Compound, Case, Functional, Remark, QTAIM charge of the Hf atom [e], net Bader charge of all ligands [e], "Δz(Hf), outward positive [Å]", Minimum Hf-surface bond length [Å], Number of remaining Hf–surface bonds
"Cl-covered monoclinic HfO2(-111), 9.2 Cl atoms/nm²", "top Hf atom (originally bonded to 4 O and 3 Cl) carrying 3 SCH3 (the surface has 3 Cl fewer), surface area of 1.31 nm² per cell", r2SCAN+rVV10, includes the strain of a crowded layer, 2.42, -1.67, 2.37, 2.11, 1
fluorinated monoclinic HfO2(-111) surface at a F coverage of 18.3 nm⁻², "top Hf atom (originally bonded to 6 F; already out on the surface, 6.3 Å from its lattice site) carrying 1 OiPr (the surface has 1 F fewer), 1.31 nm² supercell with the surface rebuilt", r2SCAN+rVV10, "a state may be metastable; the surface has many rebuilt forms, and lower ones may exist; the surface is metastable, as it has a lower form", 2.78, -0.51, -1.23, 2.09, 4